DFT results

We ran HSE06 on Ga₃BAs₄ (P4̄m2, No. 115) (in the unit cell of Ga₃BP₄) and found that its mean distance to the nearest neighbour is 2.244 Å and its mean distance from the As site to its 4 nearest neighbours is 2.273 Å. We ran r2SCAN on Cu₃Ir₄Sn₂ intermetallic (P3̄m1, No. 164) (in the unit cell of Cu₃Ir₄Ge₂) and found that its mean distance to the nearest neighbour is 2.529 Å and its mean distance from the Sn site to its 8 nearest neighbours is 2.572 Å. We ran r2SCAN on AuCl (I41/amd) (+3% biaxial strain in the (001) plane, other dimensions held) (remark: doubtful) and found that its mean distance to the nearest neighbour is 2.307 Å, its shortest distance from Au to its first shell of neighbours is 2.307 Å and its longest distance from Au to its first shell of neighbours is 2.307 Å. We ran HSE06 on Cd₂Be₂STe₃ (Pmm2, No. 25) (in the unit cell of Be₂Hg₂STe₃) and found that its mean distance to the nearest neighbour is 2.512 Å and its mean distance from the Cd site to its 4 nearest neighbours is 2.730 Å. When MoN (molybdenum mononitride) (I4/mmm, No. 139) (in the unit cell of CrN) is calculated with PBEsol, the mean distance to the nearest neighbour is 2.029 Å and the mean distance from the Mo site to its 6 nearest neighbours is 2.035 Å. When LaNi₂Ga₂ intermetallic (I4/mmm, No. 139) (in the unit cell of LaAg₂Ga₂) is calculated with r2SCAN, the mean distance to the nearest neighbour is 2.641 Å and the mean distance from the Ni site to its 4 nearest neighbours is 2.440 Å. When Al₃GaO₆ (aluminum gallium oxide) (Pc, No. 7) (uniaxial strain ∥ [010]: +2%, transverse dimensions constant) is calculated with r2SCAN, the mean distance to the nearest neighbour is 1.883 Å, the shortest distance from O to its first shell of neighbours is 1.869 Å and the longest distance from O to its first shell of neighbours is 2.138 Å. When Nb4GaSi (I422) (on the lattice of Zr4GaSi) is calculated with r2SCAN, the mean distance to the nearest neighbour is 2.783 Å and the mean distance from the Nb site to its 15 nearest neighbours is 3.242 Å. When Ca₆PtAg intermetallic (Amm2, No. 38) (uniaxial strain ∥ [010]: +2.25%, transverse dimensions constant) is calculated with r2SCAN, the mean distance to the nearest neighbour is 3.083 Å, the shortest distance from Ag to its first shell of neighbours is 3.155 Å and the longest distance from Ag to its first shell of neighbours is 3.344 Å. We ran r2SCAN on Hg₄PbS₄Se (R3m, No. 160) (in the unit cell of CdHg₄S₄Se) and found that its mean distance to the nearest neighbour is 2.560 Å and its mean distance from the Pb site to its 4 nearest neighbours is 2.861 Å. When Cd₂B (cadmium boride) (P3̄m1, No. 164) (in the unit cell of Mg₂B) is calculated with r2SCAN, the mean distance to the nearest neighbour is 2.492 Å and the mean distance from the Cd site to its first shell of neighbours is 2.938 Å. We ran r2SCAN on Al₂Ga₂BP₅ (R3m, No. 160) (in the unit cell of Ga₂Al₂BAs₅) and found that its mean distance to the nearest neighbour is 2.323 Å and its mean distance from the P site to its first shell of neighbours is 2.389 Å. When cubic perovskite YbCsCl₃ (Pm3̄m, No. 221) (+0.8% uniaxial strain parallel to [110]) is calculated with PBEsol (remark: doubtful), the mean distance to the nearest neighbour is 2.863 Å, the shortest distance from Cs to its first shell of neighbours is 3.726 Å and the longest distance from Cs to its first shell of neighbours is 3.772 Å. When InAl3P3Sb (Amm2) (on the lattice of GaAl3P3Sb) is calculated with r2SCAN, the mean distance to the nearest neighbour is 2.410 Å and the mean distance from the In site to its 4 nearest neighbours is 2.558 Å. We ran r2SCAN on rock-salt aluminium nitride (biaxially strained by +2.4% in the (001) plane, cell otherwise fixed) and found that its mean distance to the nearest neighbour is 2.017 Å, its shortest distance from Al to its first shell of neighbours is 2.017 Å and its longest distance from Al to its first shell of neighbours is 2.065 Å. We ran r2SCAN on TiS (titanium monosulphide) (P6̄m2, No. 187) (+1.5% [11̄00]/[0001] shear strain) and found that its mean distance to the nearest neighbour is 2.459 Å, its shortest distance from S to its first shell of neighbours is 2.459 Å and its longest distance from S to its first shell of neighbours is 2.495 Å.